Calculated properties

dissociation of Ir(acac)2* into Ir(acac)* and acac* on the Ir(100) surface, acac: acetylacetonate by harmonic transition-state theory on r²SCAN+rVV10//rev-vdW-DF2 (remark: the same calculation in rev-vdW-DF2 missed its lab check on barriers; the barrier may be far too high, as the path may not begin at the reactant's lowest pose) → log10 k_fwd (s⁻¹) at 200 °C 4.7, log10 k_fwd (s⁻¹) at 300 °C 6.1, log10 k_fwd (s⁻¹) at 400 °C 7.1, log10 kb (s⁻¹ per site, unit coverages) at 300 °C 3.0
the reaction CH3CH2CH3* → CH3CH2CH2* + H* on Si-terminated ZrSi2(021) (axes c < a < b) by harmonic transition-state theory on RPBE//rev-vdW-DF2 (remark: the barrier may be too low, as DFT didn't follow the whole path; the reactant is unbound in this method, so this means little) → log10 k_fwd (s⁻¹) at 200 °C -3.3, log10 k_fwd (s⁻¹) at 300 °C -0.7, log10 k_fwd (s⁻¹) at 400 °C 1.1